DFT results

NiAs-type magnesium telluride (space group P63/mmc)
functional: r²SCAN+rVV10
modulus of rigidity: 25 GPa
Young's modulus: 66 GPa

TlInCl2 (space group P4mm)
functional: r²SCAN+rVV10
modulus of rigidity: 9 GPa
Young's modulus: 23 GPa

Os5Si4 (space group R-3m)
functional: DFT-r2SCAN
modulus of rigidity: 106 GPa
Young's modulus: 281 GPa

ThHf2Se6 (space group P-31m)
functional: r²SCAN+rVV10
modulus of rigidity: 18 GPa
Young's modulus: 46 GPa

TbMgRhIn3 (space group Pmma)
functional: r²SCAN+rVV10
modulus of rigidity: 41 GPa
Young's modulus: 106 GPa

Ca3Ta2O8 (space group I41/a)
functional: DFT-r2SCAN
modulus of rigidity: 62 GPa
Young's modulus: 161 GPa

ScSnO2 (space group R-3m)
functional: DFT-r2SCAN
modulus of rigidity: 58 GPa
Young's modulus: 151 GPa

KB3CN2 (space group Amm2)
functional: DFT-r2SCAN
modulus of rigidity: 60 GPa
Young's modulus: 151 GPa

Ca5Ga6O14 (space group Cmc21)
functional: DFT-r2SCAN
modulus of rigidity: 41 GPa
Young's modulus: 109 GPa

Na2CuP (space group Cmcm)
functional: DFT-r2SCAN
modulus of rigidity: 23 GPa
Young's modulus: 58 GPa

CsGaTiGeO6 (space group C2)
functional: DFT-r2SCAN
modulus of rigidity: 12 GPa
Young's modulus: 27 GPa

scheelite-type holmium arsenate
functional: r²SCAN+rVV10
modulus of rigidity: 84 GPa
Young's modulus: 218 GPa

Ca4Ce4Al4Ge3SiO24 (space group R3)
functional: r²SCAN+U
modulus of rigidity: 108 GPa
Young's modulus: 276 GPa

cubic germanium selenide
functional: DFT-PBEsol
modulus of rigidity: 50 GPa
Young's modulus: 120 GPa

CsLi2TlTiO4 (space group P1)
functional: r²SCAN+rVV10
modulus of rigidity: 19 GPa
Young's modulus: 49 GPa

SrMn4(PO4)6 (space group R-3)
functional: r²SCAN+U
modulus of rigidity: 69 GPa
Young's modulus: 165 GPa

ThZrBe2Si2 (space group P-3m1)
functional: DFT-r2SCAN
modulus of rigidity: 105 GPa
Young's modulus: 247 GPa

Zn11Fe6Sn6O32 (space group R32)
functional: r²SCAN+U
modulus of rigidity: 65 GPa
Young's modulus: 172 GPa

Ca4NiAu7 (space group Pm)
functional: DFT-r2SCAN
modulus of rigidity: 19 GPa
Young's modulus: 52 GPa

PbSbTeSeI (space group R-3m)
functional: r²SCAN+rVV10
modulus of rigidity: 15 GPa
Young's modulus: 38 GPa

Hf4MoN5 (space group I4/m)
functional: DFT-r2SCAN
modulus of rigidity: 142 GPa
Young's modulus: 365 GPa

KNb2CS2 (space group P-3m1)
functional: DFT-r2SCAN
modulus of rigidity: 65 GPa
Young's modulus: 163 GPa

Ni3Pt2 (space group R-3m)
functional: DFT-r2SCAN
modulus of rigidity: 90 GPa
Young's modulus: 238 GPa

CsNaLiSb (space group P21/m)
functional: r²SCAN+rVV10
modulus of rigidity: 9 GPa
Young's modulus: 21 GPa